Formula, Functional, Remark, Distance to the closest Mo atom at the transition state for the easiest surface hop [angstrom], z_TS − z_top(clean) for the lowest-barrier hop [angstrom], Bader charge at the transition state for the most favourable hop [e], Absolute Hirshfeld spin moment of the adatom at the saddle point of the easiest hop [μB]
a single W adatom on Mo(110) with Ge in a quarter of its top layer, r²SCAN+rVV10, the added element's arrangement is assumed, 2.27, 1.49, -0.07, 0.00